DFT results

Task: estimate the r2SCAN result for BaCaCu2Si2 [P-3m1].
Answer: magnitude of e²qQ/h at the Ca site 1.10 MHz, maximum calcium nuclear quadrupole resonance (NQR) frequency 0.236 MHz, main component Vzz of the EFG tensor at Cu 4.04 ×10²¹ V/m², quadrupole asymmetry parameter for copper 0.00, magnitude of e²qQ/h at the Cu site 21.5 MHz and maximum copper nuclear quadrupole resonance (NQR) frequency 10.7 MHz

Task: estimate the r2SCAN+rVV10 result for Rb2PuO2Cl4 [C2/m, No. 12].
Answer: b-axis hole effective mass 1.5 m0 and hole effective mass mh* at 40° from the (100) normal 5.8 m0

Task: estimate the r2SCAN result for La7Ta3W4O30 [P-1, No. 2].
Answer: elastic stiffness constant C11 318 GPa, elastic stiffness constant C12 79.6 GPa, elastic stiffness constant C13 73.3 GPa, elastic stiffness constant C22 199 GPa, elastic stiffness constant C23 71.9 GPa and elastic stiffness constant C33 199 GPa

Q: What does r2SCAN give for La8Zn2Al [C2/m, No. 12]?
A: The magnitude of e²qQ/h at the Al site is 1.92 MHz and the maximum aluminum nuclear quadrupole resonance (NQR) frequency is 0.575 MHz.

Q: What does GW (G0W0 from r2SCAN) give for CdIn4P4Se [R3m, No. 160]?
A: The theoretical smallest direct band-gap energy Eg,dir is 1.30 eV, the QP renormalization factor Z_VBM is 0.76, the renormalisation factor Z at the conduction-band minimum is 0.78, the bandgap calculated with spin–orbit coupling (SOC) is 1.26 eV and the theoretical smallest same-k valence-to-conduction gap with SOC is 1.26 eV.

Task: estimate the r2SCAN shifted to the HSE06 gap result for Y(CN2)F [Cmcm, No. 63].
Answer: long-wavelength refractive index 1.98, clamped-ion dielectric permittivity ε(∞) 3.92, refractive index at a wavelength of 589 nm 2.02, long-wavelength Δn 0.474, refractive-index anisotropy at 589 nm 0.523 and V-number 32

Task: estimate the HSE06 result for RbTl(BH4)2 [R-3m, No. 166].
Answer: theoretical smallest direct band-gap energy Eg,dir 5.63 eV, bandgap calculated with spin–orbit coupling (SOC) 5.20 eV and theoretical smallest same-k valence-to-conduction gap with SOC 5.20 eV

Q: What does r2SCAN give for La2PdCu6Al3 [P2/m, No. 10]?
A: The nearest-neighbour Cu–Cu distance is 2.51 Å, the dNN(Cu–Al) is 2.52 Å, the dNN(Pd–Cu) is 2.67 Å and the dNN(La–Cu) is 2.97 Å.